Computed values

Compound; Symmetry; System; Theory; ω at 50% κph accumulation (100 nm grains) [cm-1]; ω at 90% κph accumulation (100 nm grains) [cm-1]
orthorhombic TlCuHfS3; Cmcm; temp. 300 K; r2SCAN meta-GGA; 84; 197
PbFCl-type neodymium oxide chloride; -; temp. 600 K; r2SCAN meta-GGA; 97; 418
hexagonal LaAgO2; P63/mmc; temp. 600 K; r2SCAN meta-GGA; 51; 169
monoclinic CrTi2S6; C2/m; temp. 600 K; r²SCAN+rVV10; 68; 159
tetragonal SrMnAsF; P4/nmm; temp. 600 K; r2SCAN meta-GGA; 74; 175
CaMn3Cl8; R-3m; at 300 K; r²SCAN+U+rVV10; 54; 115
NiMnS4; C2/m; at 600 K; r²SCAN+rVV10; 101; 169
LaCoTeO6; P312; at 600 K; r²SCAN+U; 86; 313